Compound	Symmetry	Case	Functional	Remark	Result	experiment
Y₅AlN₆	P31m	-	HSE06@PBE	-	calculated lowest direct band-gap energy E_dir 2.722 eV	-
CoCuAl₅	Cm	(010) in-plane biaxial strain of -0.5%	PBEsol	-	density of states within about 0.2 eV of the Fermi energy 0.437 states/eV per atom; strain energy 0.346 meV atom⁻¹; average in-plane stress (tensile positive) -0.652 GPa	-
SnO	Pmn2₁	(010) in-plane biaxial strain of -2%	HSE03	-	calculated lowest direct band-gap energy E_dir 2.425 eV	unstrained SnO (P4/nmm): smallest direct gap = 2.27 eV
ordered GeS₀.₂₅Se₀.₇₅	P4/mmm	-	LDA	without LO-TO splitting	highest phonon wavenumber at q = 0 (without LO–TO splitting) 199 cm^-1	-
GaTe	-	ultrathin sheet, with the lattice vectors of GaSe	HSE06@PBE	-	calculated energy band gap 1.40 eV	-
HfSiO₄	Cmmm	-	PBEsol	-	bulk modulus K 259 GPa	-
AlTa3Co8	P3m1	-	MACE-MPA-0 (machine-learned potential)	-	elastic tensor component C44 43.15 GPa	-
Pt	-	(111) biaxial strain, ε_∥ = +2.4%, ε_⊥ = 0	MEAM (force field)	-	strain energy 30.49 meV atom⁻¹; average in-plane stress (tensile positive) 12.53 GPa	-